Relaxed structures from a DFT study of the step N-H* + SiMe3(NMe2) → N-SiMe3* + HNMe2 on amorphous Si3N4 with 4.3 NH2 and 4.3 NH per nm²

They can include metastable forms, forms that only their symmetry keeps from distorting, and reference structures, such as a clean host or a free molecule. Many lattices were held, and may come from another functional. Learned potentials proposed many of the starting structures, and made any amorphous part.

A slab (3 C, 36 H, 46 N and 32 Si atoms), relaxed in r2SCAN+rVV10 with the first 39 atoms held:
117
Lattice="10.7284 0 0 0.5929 10.8538 0 0 0 22" pbc="T T F"
H 2.188 4.547 4.75
H 5.754 2.33 4.93
H 10.494 4.261 4.919
H 3.997 7.335 5.148
H 6.981 8.052 5.168
H 3.483 2.948 5.339
H 5.228 4.859 5.536
H 6.258 10.457 5.477
Si 1.007 4.577 5.648
H 1.956 8.568 5.759
H 10.335 1.802 5.928
N 3.734 6.919 6.032
Si 5.192 1.868 6.228
N 8.811 6.255 6.233
H 2.967 10.382 6.224
N 5.474 0.144 6.303
N 3.711 2.662 6.286
H 8.732 0.884 6.356
H 11.187 8.916 6.358
N 0.959 6.191 6.456
Si 7.428 7.49 6.464
N 8.138 0.096 6.578
Si 4.791 5.75 6.632
Si 2.231 7.385 6.617
N 10.335 8.554 6.769
N 1.193 3.546 7.026
Si 10.277 6.88 7.151
N 3.258 10.443 7.183
Si 10.619 2.415 7.251
N 6.178 6.616 7.272
Si 6.697 0.455 7.458
Si 2.889 3.427 7.524
Si 9.291 9.658 7.533
N 6.376 2.136 7.59
N 9.094 3.269 7.735
Si 8.696 4.95 7.664
N 7.897 8.588 7.654
N 3.942 4.813 7.887
N 2.371 7.853 8.293
N 0.54 1.136 8.31
Si 2.262 0.795 8.367
Si 3.483 9.262 8.382
N 9.796 5.967 8.532
Si 7.497 3.029 8.588
N 7.276 4.741 8.646
N 3.082 2.258 8.743
N 4.977 8.627 8.752
Si 6.637 8.918 8.79
Si 6.424 6.201 8.966
N 7.101 10.531 9.095
N 9.646 10.516 9.068
Si 10.533 0.258 9.647
Si 3.923 5.091 9.575
N 3.423 10.561 9.563
Si 1.962 7.061 9.848
N 7.038 7.591 9.849
N 2.297 5.336 10.023
N 5.012 6.283 10
N 7.792 2.457 10.207
Si 10.029 5.745 10.187
N 4.637 3.787 10.349
N 0.971 9.663 10.343
Si 8.425 10.337 10.261
Si 3.654 2.445 10.37
Si 4.693 7.943 10.367
N 10.511 4.11 10.534
N 11.105 7.049 10.495
N 3.027 7.984 10.896
N 4.734 1.266 11.004
N 10.491 1.349 11.018
Si 9.444 2.759 11.02
Si 4.368 10.701 11.023
Si 1.432 4.236 11.111
N 8.959 8.861 11.133
H 5.108 4.002 11.226
Si 10.634 8.569 11.159
Si 6.453 1.772 11.295
N 2.215 2.694 11.314
N 8.734 6.029 11.268
Si 7.915 7.51 11.295
N 5.254 9.273 11.342
N 7.386 0.386 11.646
Si 2.127 9.347 11.6
H 8.516 5.303 11.94
Si 1.275 1.387 12.004
N 2.927 10.809 12.083
H 5.766 9.117 12.205
H 7.904 10.694 12.493
N 6.223 2.896 12.569
N 0.857 8.734 12.628
N 9.086 3.204 12.666
N 1.327 4.853 12.731
H 1.043 5.827 12.8
N 7.023 7.626 12.782
H 7.051 3.34 12.951
H 9.838 3.778 13.045
H 6.364 6.878 12.973
H 8.93 2.422 13.294
H 5.516 2.689 13.259
H 2.176 4.733 13.273
H 7.606 7.75 13.603
N 0.86 1.652 13.652
H 0.621 2.598 13.922
H 9.732 6.69 14.067
H 8.931 9.736 14.193
H 9.603 0.127 14.289
H 1.561 1.292 14.286
Si 11.184 8.715 14.3
C 9.879 10.006 14.672
C 10.447 7.063 14.811
H 0.473 6.282 14.941
H 2.482 9.964 15.002
H 2.738 8.224 15.114
C 2.008 9.021 15.29
H 9.691 10.094 15.748
H 9.913 7.165 15.763
H 1.804 9.055 16.365

A slab (3 C, 36 H, 46 N and 32 Si atoms), relaxed in rev-vdW-DF2 with the first 39 atoms held:
117
Lattice="10.7284 0 0 0.5929 10.8538 0 0 0 22" pbc="T T F"
H 2.188 4.547 4.75
H 5.754 2.33 4.93
H 10.494 4.261 4.919
H 3.997 7.335 5.148
H 6.981 8.052 5.168
H 3.483 2.948 5.339
H 5.228 4.859 5.536
H 6.258 10.457 5.477
Si 1.007 4.577 5.648
H 1.956 8.568 5.759
H 10.335 1.802 5.928
N 3.734 6.919 6.032
Si 5.192 1.868 6.228
N 8.811 6.255 6.233
H 2.967 10.382 6.224
N 5.474 0.144 6.303
N 3.711 2.662 6.286
H 8.732 0.884 6.356
H 11.187 8.916 6.358
N 0.959 6.191 6.456
Si 7.428 7.49 6.464
N 8.138 0.096 6.578
Si 4.791 5.75 6.632
Si 2.231 7.385 6.617
N 10.335 8.554 6.769
N 1.193 3.546 7.026
Si 10.277 6.88 7.151
N 3.258 10.443 7.183
Si 10.619 2.415 7.251
N 6.178 6.616 7.272
Si 6.697 0.455 7.458
Si 2.889 3.427 7.524
Si 9.291 9.658 7.533
N 6.376 2.136 7.59
N 9.094 3.269 7.735
Si 8.696 4.95 7.664
N 7.897 8.588 7.654
N 3.942 4.813 7.887
N 2.371 7.853 8.293
N 0.534 1.135 8.325
Si 2.262 0.798 8.377
Si 3.482 9.26 8.393
N 9.793 5.973 8.545
Si 7.496 3.021 8.605
N 7.275 4.737 8.658
N 3.091 2.261 8.757
N 4.979 8.616 8.77
Si 6.642 8.923 8.808
Si 6.429 6.201 8.978
N 7.094 10.547 9.118
N 9.646 10.501 9.09
Si 3.924 5.083 9.585
N 3.415 10.559 9.588
Si 10.541 0.246 9.675
Si 1.951 7.062 9.861
N 7.051 7.591 9.869
N 2.286 5.326 10.025
N 5.023 6.271 10.029
N 7.792 2.447 10.234
Si 10.01 5.733 10.21
Si 8.419 10.344 10.299
Si 3.656 2.442 10.394
N 4.659 3.78 10.364
Si 4.701 7.934 10.396
N 0.975 9.641 10.379
N 11.094 7.036 10.537
N 10.503 4.094 10.554
N 3.031 7.966 10.929
N 4.737 1.263 11.043
N 10.493 1.328 11.065
Si 9.44 2.744 11.058
Si 1.428 4.236 11.138
Si 4.374 10.691 11.056
Si 10.621 8.56 11.214
N 8.939 8.863 11.202
Si 6.449 1.783 11.337
H 5.118 4.011 11.257
N 8.707 6.002 11.303
Si 7.895 7.497 11.346
N 2.219 2.69 11.352
N 5.279 9.265 11.374
Si 2.134 9.329 11.65
N 7.398 0.4 11.702
H 8.518 5.276 11.998
Si 1.281 1.378 12.056
N 2.941 10.795 12.138
H 5.734 9.077 12.275
H 7.898 10.689 12.546
N 6.213 2.931 12.611
N 9.086 3.2 12.718
N 0.856 8.723 12.688
N 1.328 4.863 12.77
H 1.052 5.849 12.83
N 6.987 7.589 12.842
H 7.061 3.357 12.998
H 6.377 6.792 13.048
H 9.852 3.778 13.089
H 5.511 2.704 13.315
H 2.192 4.742 13.305
H 8.948 2.407 13.353
N 0.875 1.661 13.718
H 7.566 7.772 13.665
H 0.693 2.631 13.984
H 9.682 6.705 14.177
H 8.945 9.78 14.256
H 9.646 0.155 14.4
H 1.566 1.262 14.355
Si 11.192 8.71 14.376
C 9.898 10.024 14.758
C 10.439 7.058 14.901
H 0.461 6.257 14.998
H 2.538 9.937 15.046
H 2.755 8.18 15.196
C 2.039 9.005 15.358
H 9.696 10.088 15.842
H 9.94 7.167 15.881
H 1.834 9.066 16.439

A slab (3 C, 36 H, 46 N and 32 Si atoms), relaxed in PBEsol with the first 39 atoms held:
117
Lattice="10.7284 0 0 0.5929 10.8538 0 0 0 22" pbc="T T F"
H 2.188 4.547 4.75
H 5.754 2.33 4.93
H 10.494 4.261 4.919
H 3.997 7.335 5.148
H 6.981 8.052 5.168
H 3.483 2.948 5.339
H 5.228 4.859 5.536
H 6.258 10.457 5.477
Si 1.007 4.577 5.648
H 1.956 8.568 5.759
H 10.335 1.802 5.928
N 3.734 6.919 6.032
Si 5.192 1.868 6.228
N 8.811 6.255 6.233
H 2.967 10.382 6.224
N 5.474 0.144 6.303
N 3.711 2.662 6.286
H 8.732 0.884 6.356
H 11.187 8.916 6.358
N 0.959 6.191 6.456
Si 7.428 7.49 6.464
N 8.138 0.096 6.578
Si 4.791 5.75 6.632
Si 2.231 7.385 6.617
N 10.335 8.554 6.769
N 1.193 3.546 7.026
Si 10.277 6.88 7.151
N 3.258 10.443 7.183
Si 10.619 2.415 7.251
N 6.178 6.616 7.272
Si 6.697 0.455 7.458
Si 2.889 3.427 7.524
Si 9.291 9.658 7.533
N 6.376 2.136 7.59
N 9.094 3.269 7.735
Si 8.696 4.95 7.664
N 7.897 8.588 7.654
N 3.942 4.813 7.887
N 2.371 7.853 8.293
N 0.538 1.139 8.314
Si 2.263 0.798 8.371
Si 3.474 9.26 8.395
N 9.794 5.973 8.542
Si 7.5 3.023 8.593
N 7.275 4.739 8.656
N 4.98 8.623 8.748
N 3.093 2.258 8.75
Si 6.639 8.93 8.799
Si 6.422 6.203 8.972
N 9.654 10.508 9.075
N 7.102 10.551 9.108
Si 3.923 5.077 9.586
N 3.414 10.562 9.585
Si 10.546 0.25 9.659
Si 1.965 7.065 9.86
N 7.019 7.605 9.879
N 2.29 5.329 10.037
N 5.017 6.271 10.016
N 7.798 2.437 10.213
Si 10.018 5.741 10.205
Si 8.43 10.352 10.278
Si 3.654 2.44 10.386
N 4.658 3.775 10.362
Si 4.721 7.941 10.373
N 0.983 9.645 10.352
N 10.496 4.098 10.543
N 11.105 7.039 10.53
N 3.047 7.979 10.908
N 4.737 1.263 11.037
N 10.493 1.332 11.043
Si 9.437 2.743 11.036
Si 1.419 4.231 11.127
Si 4.371 10.694 11.05
Si 10.637 8.568 11.196
N 8.956 8.873 11.169
Si 6.45 1.78 11.306
N 2.216 2.693 11.336
H 5.147 3.973 11.252
N 8.72 6.025 11.298
Si 7.91 7.518 11.33
N 5.268 9.269 11.367
Si 2.144 9.34 11.617
N 7.395 0.397 11.681
Si 1.276 1.384 12.033
H 8.509 5.282 11.973
N 2.937 10.807 12.127
H 5.818 9.082 12.219
H 7.887 10.676 12.517
N 6.243 2.954 12.554
N 9.077 3.203 12.689
N 0.871 8.737 12.663
N 1.286 4.825 12.767
H 0.949 5.794 12.831
N 7.022 7.666 12.827
H 7.128 3.36 12.897
H 9.861 3.771 13.045
H 6.385 6.902 13.067
H 8.963 2.402 13.321
H 5.584 2.725 13.298
H 2.164 4.764 13.289
H 7.616 7.862 13.636
N 0.857 1.703 13.682
H 0.76 2.7 13.905
H 9.678 6.769 14.206
H 9.064 9.886 14.24
H 1.523 1.277 14.33
Si 0.525 8.719 14.359
H 9.813 0.19 14.48
C 10.011 10.058 14.783
H 0.488 6.256 14.927
C 10.488 7.083 14.891
H 2.657 9.877 14.923
H 2.802 8.123 15.176
C 2.125 8.986 15.299
H 10.05 7.183 15.901
H 9.782 10.076 15.863
H 1.939 9.12 16.379
